Calculated properties

Compound	System	Theory	Remark	Largest antiparallel atomic moment, magnitude in the PAW sphere [Bohr magnetons]	Maximum local moment magnitude, PAW-sphere integrated [Bohr magnetons]
one N atom on free-standing graphene with a six-atom hole (one ring)	where it lands	RPBE-D3(0) on r²SCAN+rVV10 geometries	-	0.53	0.53
one Ar atom on free-standing monolayer 1H-MoSe2 with one Se vacancy in the upper face	at the transition state for passing through	RPBE-D3(0) on r²SCAN+rVV10 geometries	bonds of the sheet break open; new bonds form within the sheet	0.43	0.43